crystal; system; functional; remark; result
bare (101) surface of anatase TiO2; "surface Ti atom (bonded to 5 O, and to N of the adsorbate; 0.7 Å below the adsorbate-free surface's top heavy atom) beside intact adsorbed HNMe2, θ = 0.86 nm⁻²"; PBEsol ΔSCF on r2SCAN+rVV10 geometries; less sure for a transition metal in a compound; Ti 2p3/2 binding energy shift relative to the substrate peak -0.06 eV
bare, unpassivated (001) surface of the C54 polymorph of TiSi2; "surface Ti atom (bonded to 8 Si, and to Al of the adsorbate; level with the adsorbate-free surface's top heavy atom) beside reacted AlHMe2 (split into C2H6Al (on Si and Ti) and H (on Si and Ti)), θ = 0.64 nm⁻²"; r2SCAN ΔSCF on r2SCAN+rVV10 geometries; "its lab check passed, but had no case like this; the thin slab distorts; the surface is metastable, as it has a lower form; other products may be lower"; "Ti 2p3/2 binding energy shift relative to the substrate peak 0.60 eV; Ti 2p3/2 BE shift from the substrate line (initial-state part only) 0.98 eV; final-state contribution to the Ti 2p3/2 core-level shift relative to the substrate peak -0.38 eV"